DFT results

Compound & Symmetry & System & Theory & Remark & Result \\
\hline
hafnium oxide & Pbca, No. 61 & V_O migration, ion charge: -2, path: the easiest & HSE06 on a learned potential's paths & - & migration barrier 0.77 eV \\
zircon-type ZrSiO4 & - & migration of the Cl interstitial, singly positive & RPA+ on HSE06's orbitals & this method missed its lab check & diffusion barrier along [0 0 1] 0.29 eV \\